| formula | symmetry | method | result |
|---|---|---|---|
| Cs₂SbBr₆Cl | #225 | DFT-HSE06 | calculated least direct gap 1.65 eV; calculated band gap with spin-orbit coupling 0.86 eV; calculated least direct gap with spin-orbit coupling 1.65 eV |
| AgCuO₂ | #194 | DFT-HSE06 | calculated least direct gap 2.01 eV |
| Bi₂NiTiO₆ | #146 | r²SCAN+U | calculated least direct gap 3.02 eV; calculated band gap with spin-orbit coupling 2.68 eV |
| C18H4N2O4 | P21/c | DFT-HSE06 | calculated least direct gap 2.43 eV; calculated band gap with spin-orbit coupling 2.40 eV |